1. a free-standing (111) film of 3 cation layers cut from polar orthorhombic (Pca21) ZrO2, polar axis c, with 1 × (F⁻ added on the positive face and O replaced by F on the negative face) per 46 Å² cell: r²SCAN+rVV10 (remark: not checked against measurements) mean d(M–O_4c) at the P⁻ surface 2.19 Å, mean atoms-in-molecules (AIM) charge per O atom bonded to 4 cations at the negative (P−) polar face -1.34 e
2. free-standing (-111) slab of monoclinic (P21/c) HfO2 with 5 cation layers, with 3 HCl taken up on each face per 44 Å² cell: r²SCAN+rVV10 (remark: not checked against measurements) average metal–oxygen bond distance for surface O bonded to 4 cations 2.19 Å, mean QTAIM charge of surface O with 4 nearest-neighbour cations -1.34 e, mean metal–ligand bond length of surface OH species attached to 3 metal centres 2.23 Å, mean Bader charge of surface μ_3-OH -0.70 e, avg. M–H2O bond length (surface H2O, bound to 1 cation) 2.16 Å, mean QTAIM charge of surface H2O with 1 nearest-neighbour cation 0.00 e